First-principles data

DFT-PBEsol gives BaMg2P2O8 (space group P-3) (-2% biaxial strain in the (0001) plane) a me* of 0.50 m₀.
MVS predicts that 2H delafossite YCuO2 (remark: doubtful) has a me* of 0.76 m₀.